First-principles data

amorphous oxide of Ga and Zn in the atomic ratio 2:1, Ga atom (bonded to 4 O; 3.84 Å from the defect) at interstitial H (charge -1; as H on metal; nearest metals Zn at 1.6 Å, Zn at 1.7 Å, Zn at 2.8 Å, Ga at 3.0 Å and Zn at 3.1 Å)
functional: HSE06 on r²SCAN geometries
remark: such values missed their lab check; a learned potential made the glass; usually not the lowest form at this charge
⁷¹Ga QCC (C_Q): 13.3 MHz

reaction Co(iPr-amd)2(g) + 2 SiCl4(g) + H2(g) → CoSi2(s) + 6 C2H4(g) + 4 HCN(g) + 8 HCl(g), iPr-amd: N,N'-diisopropylacetamidinate
functional: ωB97M(2) with measured sublimation enthalpies and rev-vdW-DF2's formation energy of the solid
remark: the same calculation in ωB97M-V missed its lab check
ΔH(298 K) of reaction: 15.02 eV

gallium nitride, S_N–H_i center, lowest-energy structure taken separately for each charge
functional: DD-r²SCAN
remark: the pair may not be bound; not checked against measurements
defect relaxation volume in charge state +2 at E_F = E_VBM: 17.0 Å³
Ω_rel for q = +2 with E_F at the conduction-band minimum: 29.1 Å³
strain derivative of the defect formation energy, dE_f/dε, for biaxial tension in the (001) plane, q = +2, E_F at the VBM: -367 meV/%
minimum ∂E_form/∂ε over orientations, uniaxial tension along [100] with lateral relaxation, charge state +2, Fermi level at E_v: -156 meV/%
max. dE_f/dε over orientations (uniaxial stress ∥ [100], tensile ε > 0, q = +2, E_F = E_VBM): -106 meV/%

hafnon (hafnium silicate), F_O–F_O center, charge +1, spin 1/2, about C2 symmetry, nucleus: Si with 2 O at 1.63 Å and 2 F at 1.79 Å, with the most spin
functional: HSE
remark: this charge is never the stable one
N↑ − N↓ in the atom's Voronoi cell: 0.562 electrons
integrated s spin density inside the atomic PAW sphere: 0.145 electrons
spin-up minus spin-down p occupation in the atom's PAW sphere: 0.146 electrons
atomic d spin population ρ_d (PAW sphere): 0.016 electrons

a Si dangling bond (backed by three C) with added S near the interface of SiO2 on the polar faces of 4H-SiC, 0.8 Å into the 4H-SiC from interface 1, the Si face, (0001), of 4H-SiC against SiO2
functional: HSE
remark: one site in one model; the passivant also bonds to other atoms; its depth differs with its charge
net magnetic moment (spin only) in charge state +1: 0.00 Bohr magnetons
shortest bond distance from the S atom, to a neighbouring O, charge state +1: 1.779 Å
atomic charge of S in the intrinsic atomic orbital basis, charge state +1: 0.16 e

substitutional F on the O site in amorphous Ga-Zn-O (Ga:Zn = 1:1), charge +1, as a fluoride ion, with F bonded to Zn at 1.97 Å, Ga at 2.06 Å, Zn at 2.20 Å
functional: r²SCAN
remark: a learned potential made the glass
highest harmonic vibrational frequency of the defect atoms (host fixed): 433 cm-1
Bader effective charge of that F: -0.80 e

ScAl (Pm-3m), freestanding (110) thin film (t = 2.39 nm), conduction along [1-10] at 300 K, 10 atomic planes thick
functional: RPBE on rescaled r²SCAN geometries
remark: not checked against measurements
width-normalized ballistic conductance at ΔE_F = -0.2 eV: 12.1 G₀/nm
width-normalized ballistic conductance at ΔE_F = -0.1 eV: 11.7 G₀/nm
width-normalized ballistic conductance at ΔE_F = +0.1 eV: 11.8 G₀/nm
width-normalized ballistic conductance at ΔE_F = +0.2 eV: 12.8 G₀/nm

SiH3 adsorbed on Si-terminated Mo3Si(110) precovered with 17.7 O per nm², 1.35 nm² cell
functional: rev-vdW-DF2
remark: the surface itself rearranges; the layer rearranges into a lower form than its reference; the layer has a lower arrangement that the search missed; may include a further rebuilding of the surface
net Bader charge of the adsorbate: 0.44 e
ΔΦ (after minus before adsorption): -0.13 eV
largest harmonic frequency of the adsorbed species: 2181 cm-1

germanium (Fd-3m), substitutional Te on the Ge site at a perfect screw dislocation, Burgers vector 1/2⟨110⟩, line along ⟨110⟩, core structure: glide set, reconstructed with a double period, one defect per 16.1 Å of line
functional: HSE06 on r²SCAN geometries
remark: the same calculation in r2SCAN missed its lab check in Si; the clean core has a lower form, which was corrected for; an electronic state is unsure
dislocation binding energy for a Fermi level 0.17 eV above the valence band maximum, positive if attractive: 0.68 eV
dislocation binding energy for a Fermi level 0.42 eV above the valence band maximum, positive if attractive: 1.14 eV

Ag in place of one Si atom 0.4 Å below the Sc-terminated ScSi(010) surface, axes c < a < b
functional: BEEF-vdW on rescaled rev-vdW-DF2 geometries
remark: the same calculation in rev-vdW-DF2 missed its lab check on pure metals
formation energy of substitutional Ag on the Si site (referenced to the elemental solids): 1.53 eV
E_segr from a like site at 5.4 Å depth to this site (negative if exothermic): -0.45 eV

WHCl4 + H2 → WH2Cl3 + HCl (gas-phase protonolysis)
functional: PW6B95-D3(BJ)//ωB97X-D3(BJ) (ωB97X-V for some structures)
remark: the same calculation in ωB97M-V missed its lab check on activation energies; strong spin-orbit coupling is left out
Δ‡H at 298 K (doublet PES, referenced to separated reactants): 91.2 kJ/mol

Mo3Al (Pm-3n), La_Mo
functional: RPBE on r²SCAN geometries
remark: not checked against measurements
solution energy of La relative to bulk La and bulk Mo: 3.75 eV

InAlP2:Se (space group P-4m2) with Se substituting 1.56% of P, [Se_P] = 3.4×10²⁰ cm⁻³, neutral dopants arranged periodically in an ordered alloy, fixed undoped r2SCAN cell, without spin-orbit interaction
functional: r²SCAN
remark: not checked against measurements; the sampled k-points may miss some valleys
penetration of the Fermi level into the conduction band: 0.176 eV

monoclinic hafnia (P21/c), As_O, mean over crystal directions, 1×10²⁰ cm⁻³ defects of net charge +5, arsenic displaced on relaxation to a quasi-interstitial position by the empty threefold oxygen site, scattering by free electrons and holes omitted
functional: PBEsol (partly with r²SCAN force constants) + T-matrix and Boltzmann transport
remark: the same calculation in r2SCAN missed its lab check on dopants that give free carriers; the defect's scattering is probably a little low; the host's anharmonic force constants fit less well than usual
lattice thermal conductivity at 300 K with a boundary scattering length of 20 nm: 3.89 W/(m K)
lattice thermal conductivity at 300 K with a boundary scattering length of 100 nm: 5.40 W/(m K)
lattice thermal conductivity at 300 K with a boundary scattering length of 1000 nm: 7.30 W/(m K)

CH4 adsorbed on the α-quartz SiO2(0001) surface bearing 9.7 F atoms per nm², 0.70 intact molecules per nm²
functional: r²SCAN+rVV10
surface deformation energy: 0.00 eV
adsorbate preparation energy: 0.00 eV
interaction energy between the deformed adsorbate and the deformed surface: -0.14 eV
adsorption energy contribution from nonlocal vdW correlation: -0.09 eV
adsorption-induced change in zero-point energy: 0.03 eV
highest adsorbate harmonic frequency: 3151 cm-1

amorphous oxide of In and Ga in the atomic ratio 1:1, In atom (bonded to 5 O; 3.45 Å from the defect) at an O vacancy holding one H (charge +1; as H on metal; the missing O was bonded to 1 In and 2 Ga; nearest metals Ga at 1.9 Å, Ga at 1.9 Å, In at 2.4 Å, In at 3.4 Å and Ga at 3.5 Å)
functional: r²SCAN
remark: not checked against measurements; a learned potential made the glass; without the cell's charged background, about 0.2 eV higher per unit of positive charge; with the core hole its sign may differ
In 1s binding energy shift in the initial-state approximation, relative to the In mean in the pristine film: -0.19 eV
initial-state ΔBE(In 1s) vs. the same atom without the defect: 0.03 eV